Calculated properties

crystal  symmetry  functional  result
ThBi$_{2}$Ba$_{3}$O$_{9}$  P-3m1  r2SCAN  barium 5p occupation number per atom 5.9; occupied Ba 5p band center relative to the Fermi level -13.56 eV; bismuth 6s occupation number per atom 1.4; occupied Bi 6s band center relative to the Fermi level -9.23 eV; bismuth 6p occupation number per atom 1.2; occupied Bi 6p band center relative to the Fermi level -5.41 eV
AlIn$_{2}$MgLa  I-4m2  r2SCAN  indium 5p occupation number per atom 2.5; occupied In 5p band center relative to the Fermi level -2.75 eV; aluminum 3p occupation number per atom 2.3; occupied Al 3p band center relative to the Fermi level -3.31 eV